{"formula": "SnSrC", "sg": "#129", "xc": "PET-OMAD-S (machine-learned potential)", "VRH shear modulus G [GPa]": 32.76, "E_Hill [GPa]": 79.95, "C11 [GPa]": 82.84, "C12 [GPa]": 30.25, "C13 [GPa]": 22.90, "C33 [GPa]": 112.8}
{"formula": "TlScZnSSe3", "sg": "#1", "xc": "SevenNet-l3i5 (machine-learned potential)", "VRH shear modulus G [GPa]": 9.05, "E_Hill [GPa]": 23.80, "isotropic Poisson ratio (VRH)": 0.316, "aggregate compressional wave velocity V_P [km s⁻¹]": 2.628, "transverse sound velocity v_t of the polycrystalline aggregate [km s⁻¹]": 1.364, "Θ_D (elastic) [K]": 148.8}
{"formula": "SnAgPd2", "sg": "#225", "xc": "MACE-MPA-0 (machine-learned potential)", "VRH shear modulus G [GPa]": 19.16, "E_Hill [GPa]": 54.27, "C11 [GPa]": 113.6, "C12 [GPa]": 105.8, "C44 [GPa]": 46.76, "isotropic Poisson ratio (VRH)": 0.417}
{"formula": "ScInAl2N4", "sg": "C2/m", "xc": "PET-OMat-S (machine-learned potential)", "VRH shear modulus G [GPa]": 131.3, "E_Hill [GPa]": 322.8, "isotropic Poisson ratio (VRH)": 0.230, "aggregate compressional wave velocity V_P [km s⁻¹]": 8.301, "transverse sound velocity v_t of the polycrystalline aggregate [km s⁻¹]": 4.918, "Θ_D (elastic) [K]": 745.0}
{"formula": "Ga3GeSe2", "sg": "#71", "xc": "PET-OMAD-S (machine-learned potential)", "VRH shear modulus G [GPa]": 30.92, "E_Hill [GPa]": 79.47, "isotropic Poisson ratio (VRH)": 0.285, "aggregate compressional wave velocity V_P [km s⁻¹]": 4.072, "transverse sound velocity v_t of the polycrystalline aggregate [km s⁻¹]": 2.232, "Θ_D (elastic) [K]": 274.8}
{"formula": "KPbSb", "sg": "P63mc", "xc": "DFT-LDA", "VRH shear modulus G [GPa]": 13.82, "E_Hill [GPa]": 34.72, "C11 [GPa]": 47.26, "C12 [GPa]": 17.44, "C13 [GPa]": 15.56}
{"formula": "AlGa3As2Sb2", "sg": "#160", "xc": "GAM", "VRH shear modulus G [GPa]": 31.49, "E_Hill [GPa]": 76.66, "C11 [GPa]": 89.64, "C12 [GPa]": 25.12, "C13 [GPa]": 19.32, "C33 [GPa]": 99.82}
{"formula": "Li4Rb2PSb", "sg": "#25", "xc": "GGA-PBEsol", "VRH shear modulus G [GPa]": 11.95, "E_Hill [GPa]": 29.82, "isotropic Poisson ratio (VRH)": 0.248, "aggregate compressional wave velocity V_P [km s⁻¹]": 3.547, "transverse sound velocity v_t of the polycrystalline aggregate [km s⁻¹]": 2.054}
{"formula": "Ga4B2PSb5", "sg": "#156", "xc": "MACE-MPA-0 (machine-learned potential)", "VRH shear modulus G [GPa]": 27.99, "E_Hill [GPa]": 72.88, "C11 [GPa]": 96.41, "C12 [GPa]": 38.39, "C13 [GPa]": 39.75, "C33 [GPa]": 127.5}
{"formula": "Ba2KSbO", "sg": "#123", "xc": "MACE-MPA-0 (machine-learned potential)", "VRH shear modulus G [GPa]": 24.27, "E_Hill [GPa]": 61.23, "C11 [GPa]": 77.82, "C12 [GPa]": 30.50, "C13 [GPa]": 22.72, "C33 [GPa]": 78.12}
{"formula": "BiSeO", "sg": "#139", "xc": "PET-OMAD-S (machine-learned potential)", "VRH shear modulus G [GPa]": 19.54, "E_Hill [GPa]": 53.81, "C11 [GPa]": 119.6, "C12 [GPa]": 73.13, "C13 [GPa]": 44.48, "C33 [GPa]": 102.3}
{"formula": "InKS", "sg": "#11", "xc": "PET-OMat-S+D3(BJ) (machine-learned potential)", "VRH shear modulus G [GPa]": 9.37, "E_Hill [GPa]": 23.61, "isotropic Poisson ratio (VRH)": 0.260, "aggregate compressional wave velocity V_P [km s⁻¹]": 2.882, "transverse sound velocity v_t of the polycrystalline aggregate [km s⁻¹]": 1.640, "Θ_D (elastic) [K]": 175.5}